{"formula": "amorphous InGaZnO4", "case": "O atom (bonded to 1 In, 1 Ga and 2 Zn; 3.37 Å from the defect) at an O vacancy (charge +2; the missing O was bonded to 1 In, 1 Ga and 1 Zn; nearest metals In at 2.1 Å, Zn at 2.2 Å, Ga at 2.4 Å, Zn at 2.9 Å and Zn at 3.0 Å)", "xc": "HSE06 on r2SCAN geometries", "remark": "such values missed their lab check; a learned potential made the glass", "¹⁷O quadrupole coupling constant (C_Q) [MHz]": 1.79}